First-principles data

Within EAM (force field), the (101) surface of Ti4CoAg (P4/mmm, tetragonal) (11.3-Å-thick slab) is found to have a surface formation energy of 1.58 J/m2.

The (100) surface of NiBi (Cmcm) (7.4 Å film) was studied in HSE03+SOC (remark: doubtful: it includes the strain energy of another functional's geometry), where its surface formation energy equals 0.73 J/m2.